First-principles data

## SrCaPb2O6 in Pmn21
r2SCAN meta-GGA results
density: 7.44 g/cm³
energy above competing phases: 14 meV/atom
cohesive energy: 4.59 eV/atom

## thallium monochloride (TlCl) in Pm-3m
r2SCAN+rVV10 results
density: 7.29 g/cm³
energy above competing phases: -217 meV/atom
cohesive energy: 3.05 eV/atom
experiment: density = 7 g/cm³ (cubic, 293 K), cohesive energy = 121.7 kcal/mol

## CaAgSb in Pnma
r2SCAN+rVV10 results
density: 6.08 g/cm³
energy above competing phases: 8 meV/atom
cohesive energy: 3.52 eV/atom

## orthorhombic lanthanum manganese oxide
PBE+U results
density: 6.27 g/cm³
experiment: density = 6.89 g/cm³ (pseudocubic distorted perovskite, calculated from crystal structure)

## titanium(III) oxyfluoride (TiOF) in Pmmn
r2SCAN meta-GGA results
density: 3.98 g/cm³
cohesive energy: 6.11 eV/atom
states at Fermi level: 0.14 per eV per atom
experiment: TiOF (rutile, P42/mnm): density = 4.22 g/cm³ (X-ray density, X-ray cell)

## K2Os2O9 in R-3
r2SCAN meta-GGA results
density: 4.54 g/cm³
energy above competing phases: 78 meV/atom
cohesive energy: 4.59 eV/atom

## Al3CrO4(OH)4 in Pm
r2SCAN+rVV10 results
density: 3.83 g/cm³
energy above competing phases: 23 meV/atom
cohesive energy: 5.33 eV/atom

## La2ThSnSe3 in Cc
r2SCAN+rVV10 results
density: 7.48 g/cm³
energy above competing phases: 102 meV/atom
cohesive energy: 5.58 eV/atom

## NaCo2O4 in Fd-3m
r2SCAN meta-GGA results
density: 4.87 g/cm³
energy above competing phases: 118 meV/atom
cohesive energy: 4.47 eV/atom
states at Fermi level: 0.64 per eV per atom

## manganous chloride (MnCl2) in Pnnm
r2SCAN+U results
density: 3.06 g/cm³
experiment: MnCl2 (R-3m): density = 2.98 g/cm³ (given as specific gravity)

## LiMg2Tl in Fm-3m
DFT (PBE) results
density: 5.03 g/cm³
energy above competing phases: 17 meV/atom
cohesive energy: 1.76 eV/atom
states at Fermi level: 0.31 per eV per atom

## Fe3V5O12 in P1
r2SCAN+U results
density: 5.03 g/cm³
energy above competing phases: 6 meV/atom

## Tl2MgF4 in I4/mmm
DFT (PBE) results
density: 6.93 g/cm³
energy above competing phases: -13 meV/atom
cohesive energy: 3.96 eV/atom

## NaBaSb in P-62m
r2SCAN+rVV10 results
density: 4.47 g/cm³
energy above competing phases: -80 meV/atom
cohesive energy: 3.12 eV/atom

## MgCo3O6 in C2/m
r2SCAN+U results
density: 5.04 g/cm³
energy above competing phases: 68 meV/atom

## Ba2MnS3 in C2221
r2SCAN meta-GGA results
density: 4.23 g/cm³
energy above competing phases: 17 meV/atom
cohesive energy: 4.70 eV/atom

## CuGe4P3 in P2221
r2SCAN meta-GGA results
density: 4.62 g/cm³
cohesive energy: 3.77 eV/atom
states at Fermi level: 0.025 per eV per atom

## NaTaSe3 in Cmc21
r2SCAN meta-GGA results
density: 5.32 g/cm³
energy above competing phases: 30 meV/atom
cohesive energy: 4.25 eV/atom
states at Fermi level: 0.082 per eV per atom

## CuSi4P3 in Cc
r2SCAN meta-GGA results
density: 3.03 g/cm³
energy above competing phases: 7 meV/atom
cohesive energy: 4.29 eV/atom

## barium difluoride (BaF2) in P-62m
r2SCAN meta-GGA results
density: 5.47 g/cm³
cohesive energy: 5.42 eV/atom
experiment: BaF2 (Fm-3m): cohesive energy = 366.7 kcal/mol; BaF2 (cubic, Fm-3m): density = 4.893 g/cm³ (298 K)

## Ti2V2Mo5C9 in P-6m2
r2SCAN meta-GGA results
density: 7.32 g/cm³
energy above competing phases: 48 meV/atom
cohesive energy: 6.84 eV/atom
states at Fermi level: 0.25 per eV per atom

## ordered BiI1.5Cl1.5 in C2
DFT-LDA results
density: 5.21 g/cm³

## K3Fe2Cl9 in P-3m1
r2SCAN+U+rVV10 results
density: 2.66 g/cm³
energy above competing phases: -3 meV/atom

## ScZnAl in P6_3mc
r2SCAN meta-GGA results
density: 4.25 g/cm³
energy above competing phases: -12 meV/atom
cohesive energy: 3.52 eV/atom
states at Fermi level: 0.24 per eV per atom